First-principles data

Calculations on trigonal BN2Sc [P3m1, no. 156] with GGA-PBEsol yield an orientationally averaged effective hole mass (harmonic average) of 0.970 m_e.